formula; symmetry; case; method; result; expt.
Ni4CuAl3; R-3m, rhombohedral; -; r2SCAN; "volumetric mass density 6.85 g cm⁻³; decomposition energy (negative if stable) 8 meV atom⁻¹; energy of cohesion 4.68 eV atom⁻¹; N(E_F) 0.47 per eV per atom"; -
Ca3NF3; Pm-3m; -; r2SCAN+rVV10; "volumetric mass density 2.94 g cm⁻³; decomposition energy (negative if stable) 43 meV atom⁻¹; energy of cohesion 5.13 eV atom⁻¹"; -
LiYAs2; P4/nmm, tetragonal; -; PBE; "volumetric mass density 5.16 g cm⁻³; decomposition energy (negative if stable) 16 meV atom⁻¹; energy of cohesion 3.95 eV atom⁻¹; N(E_F) 0.21 per eV per atom"; -
LiAgAl2Te4; I-4, tetragonal; -; r2SCAN+rVV10; "volumetric mass density 4.72 g cm⁻³; decomposition energy (negative if stable) 0 meV atom⁻¹; energy of cohesion 3.40 eV atom⁻¹"; -
Ti2NbO3; P-62m, hexagonal; -; r2SCAN; "volumetric mass density 6.11 g cm⁻³; decomposition energy (negative if stable) 137 meV atom⁻¹; energy of cohesion 6.55 eV atom⁻¹; N(E_F) 0.60 per eV per atom"; -
Fe6Co7; R-3m, rhombohedral; -; PBE; "volumetric mass density 8.16 g cm⁻³; decomposition energy (negative if stable) 117 meV atom⁻¹; energy of cohesion 4.91 eV atom⁻¹; N(E_F) 1.00 per eV per atom"; -
ScAlSi; Cmcm, orthorhombic; -; PBE; "volumetric mass density 3.19 g cm⁻³; decomposition energy (negative if stable) 10 meV atom⁻¹; energy of cohesion 4.62 eV atom⁻¹; N(E_F) 0.33 per eV per atom"; -
Ir3GaSnS2; R-3m, rhombohedral; -; r2SCAN; "volumetric mass density 11.44 g cm⁻³; decomposition energy (negative if stable) 117 meV atom⁻¹; energy of cohesion 5.11 eV atom⁻¹; N(E_F) 0.05 per eV per atom"; -
half-Heusler ThRhSb; -; -; r2SCAN; "volumetric mass density 10.07 g cm⁻³; decomposition energy (negative if stable) -118 meV atom⁻¹; energy of cohesion 5.82 eV atom⁻¹"; -
alpha-Sr2CrO4; I4/mmm; -; r2SCAN+U+rVV10; "volumetric mass density 5.35 g cm⁻³; decomposition energy (negative if stable) -16 meV atom⁻¹"; -
CsTlF4; I41/a; -; r2SCAN; "volumetric mass density 5.67 g cm⁻³; decomposition energy (negative if stable) 109 meV atom⁻¹; energy of cohesion 3.35 eV atom⁻¹"; CsTlF4 (Pca21): density = 5.86 g/cm³ (X-ray)
Th3PaO8; I4/mmm, tetragonal; -; r2SCAN; "volumetric mass density 10.09 g cm⁻³; decomposition energy (negative if stable) 10 meV atom⁻¹; energy of cohesion 8.00 eV atom⁻¹"; -
1T'-TaTe2; C2/m; no spin; r2SCAN+rVV10; "volumetric mass density 9.04 g cm⁻³; energy of cohesion 4.88 eV atom⁻¹; N(E_F) 0.342 per eV per atom"; TaTe2 (monoclinic, C2/m): density = 9.4 g/cm³ (298 K)
CdGaAlTe4; I-4, tetragonal; -; r2SCAN+rVV10; "volumetric mass density 5.30 g cm⁻³; decomposition energy (negative if stable) 2 meV atom⁻¹; energy of cohesion 3.09 eV atom⁻¹"; -
K2AgRhF6; R3; -; r2SCAN; "volumetric mass density 4.15 g cm⁻³; decomposition energy (negative if stable) 22 meV atom⁻¹; energy of cohesion 3.74 eV atom⁻¹"; -
Th3O4NH; I-4m2, tetragonal; -; r2SCAN; "volumetric mass density 9.72 g cm⁻³; energy of cohesion 7.30 eV atom⁻¹"; -